Ni2AuAgPb4 [No. 10] / r2SCAN (remark: doubtful) / density of states N(E) averaged over approximately E_F ± 0.2 eV 0.572 states/eV per atom
TiCo [No. 221], -1.2% uniaxial strain along [111] / WC / density of states N(E) averaged over approximately E_F ± 0.2 eV 1.153 states/eV per atom / average band velocity magnitude at E_F 3.209 10⁵ m/s / spin polarisation near the Fermi level 9.08 % / largest single-site spin moment (m_max) 0.768 μB / E_strain -8.628 meV atom⁻¹ / uniaxial tensile stress (negative in compression) -2.254 GPa
InSc2BSb4 [No. 115] / PBEsol / density of states N(E) averaged over approximately E_F ± 0.2 eV 0.324 states/eV per atom
MgPd2Ga [No. 225] / PBEsol / density of states N(E) averaged over approximately E_F ± 0.2 eV 0.393 states/eV per atom / average band velocity magnitude at E_F 8.664 10⁵ m/s / VRH shear modulus G 30.03 GPa / Hill-averaged Young's modulus 83.98 GPa / elastic stiffness coefficient c11 146.1 GPa / elastic stiffness coefficient c12 133.0 GPa
Sc2Pt3Pd3 [Pmmm] / LDA (VWN) / density of states N(E) averaged over approximately E_F ± 0.2 eV 0.819 states/eV per atom
ordered Cd0.5Hg0.5Se0.5Te0.5 [No. 129] / PBEsol / density of states N(E) averaged over approximately E_F ± 0.2 eV 0.463 states/eV per atom
PdSi3 [No. 59] / r2SCAN (remark: doubtful) / density of states N(E) averaged over approximately E_F ± 0.2 eV 0.277 states/eV per atom
ReCl6 [No. 162], +2% biaxial strain in the (0001) plane / rev-vdW-DF2 / density of states N(E) averaged over approximately E_F ± 0.2 eV 0.651 states/eV per atom / spin polarisation near the Fermi level 65.19 % / largest single-site spin moment (m_max) 0.770 μB / E_strain 1.347 meV atom⁻¹ / mean in-plane normal stress in the tension-positive convention 0.705 GPa
Co3Sn2 [P4/mmm] / r2SCAN (remark: doubtful) / density of states N(E) averaged over approximately E_F ± 0.2 eV 0.470 states/eV per atom / spin polarisation near the Fermi level -39.53 %
ordered Co3Al0.5Ga0.5 [No. 123], -0.75% biaxial strain in the (110) plane / rMS-RPBEl / density of states N(E) averaged over approximately E_F ± 0.2 eV 0.750 states/eV per atom / spin polarisation near the Fermi level -54.65 % / largest single-site spin moment (m_max) 1.689 μB
FePtO3 [No. 148] / MS-PBEl (remark: not the ground state) / density of states N(E) averaged over approximately E_F ± 0.2 eV 0.808 states/eV per atom / largest single-site spin moment (m_max) 3.652 μB
HfRuIn5 [P4/mmm] / HSE06 / density of states N(E) averaged over approximately E_F ± 0.2 eV 0.341 states/eV per atom / VRH shear modulus G 37.95 GPa / Hill-averaged Young's modulus 100.7 GPa / elastic stiffness coefficient c11 152.1 GPa / elastic stiffness coefficient c12 53.51 GPa / elastic stiffness coefficient c13 79.17 GPa
RuCuAl4 [No. 12], +1.5% uniaxial strain along [100] / PBEsol / density of states N(E) averaged over approximately E_F ± 0.2 eV 0.229 states/eV per atom / E_strain 1.615 meV atom⁻¹ / uniaxial tensile stress (negative in compression) 2.376 GPa
Co3Ni2 [No. 166] / HSE06 / density of states N(E) averaged over approximately E_F ± 0.2 eV 0.471 states/eV per atom / spin polarisation near the Fermi level -55.63 % / largest single-site spin moment (m_max) 2.153 μB
MnSe [No. 164] / LDA (VWN) (remark: not the ground state) / density of states N(E) averaged over approximately E_F ± 0.2 eV 0.810 states/eV per atom / average band velocity magnitude at E_F 2.902 10⁵ m/s / spin polarisation near the Fermi level 30.14 % / largest single-site spin moment (m_max) 2.137 μB
SrCdO2 [No. 123] / LDA (VWN) / density of states N(E) averaged over approximately E_F ± 0.2 eV 0.089 states/eV per atom
W4Ag [No. 87] / rev-vdW-DF2 / density of states N(E) averaged over approximately E_F ± 0.2 eV 0.779 states/eV per atom
Ba2Mo2NO5 [P4/mmm] / HSE12s / density of states N(E) averaged over approximately E_F ± 0.2 eV 0.203 states/eV per atom
delta-NbNi3, +0.75% shear strain between [010] and [100] / BEEF-vdW / density of states N(E) averaged over approximately E_F ± 0.2 eV 0.649 states/eV per atom
Hf3Pt2NiAl3 [No. 189], +1.6% uniaxial strain along [0001] / HSEsol / density of states N(E) averaged over approximately E_F ± 0.2 eV 0.241 states/eV per atom
B2 TiRu [Pm-3m] / SCAN+rVV10 / density of states N(E) averaged over approximately E_F ± 0.2 eV 0.217 states/eV per atom / average band velocity magnitude at E_F 7.012 10⁵ m/s
CeIrAl4Ga2 [No. 123] / r2SCAN-L / density of states N(E) averaged over approximately E_F ± 0.2 eV 0.894 states/eV per atom
Nb3Au2 [No. 139], +1% biaxial strain in the (001) plane / TM / density of states N(E) averaged over approximately E_F ± 0.2 eV 0.670 states/eV per atom
Fe2Si [No. 164], -1% biaxial strain in the (0001) plane / r2SCAN / density of states N(E) averaged over approximately E_F ± 0.2 eV 0.384 states/eV per atom / spin polarisation near the Fermi level 64.26 % / largest single-site spin moment (m_max) 2.752 μB
MnSnPb [Ima2] / PBEsol / density of states N(E) averaged over approximately E_F ± 0.2 eV 0.640 states/eV per atom / spin polarisation near the Fermi level -9.11 % / largest single-site spin moment (m_max) 2.727 μB
Al3Ni4 [No. 139] / BEEF-vdW / density of states N(E) averaged over approximately E_F ± 0.2 eV 0.630 states/eV per atom
CaPtGa6 [P4/mmm], +0.5% biaxial strain in the (001) plane / OFR2 / density of states N(E) averaged over approximately E_F ± 0.2 eV 0.276 states/eV per atom
La6GeBi2 [No. 38] / LDA / density of states N(E) averaged over approximately E_F ± 0.2 eV 1.072 states/eV per atom
ordered Zr3Ge0.5Si0.5 [No. 187] / vdW-DF3-opt2 / density of states N(E) averaged over approximately E_F ± 0.2 eV 0.726 states/eV per atom
MgPd6Ga [No. 123] / AM05 / density of states N(E) averaged over approximately E_F ± 0.2 eV 1.005 states/eV per atom
HfMnCoPt [No. 47], +0.5% biaxial strain in the (001) plane / r2SCAN / density of states N(E) averaged over approximately E_F ± 0.2 eV 0.427 states/eV per atom / average band velocity magnitude at E_F 4.241 10⁵ m/s / spin polarisation near the Fermi level -70.36 % / largest single-site spin moment (m_max) 3.607 μB
NbMoAuAl5 [Pmm2] / r2SCAN / density of states N(E) averaged over approximately E_F ± 0.2 eV 0.312 states/eV per atom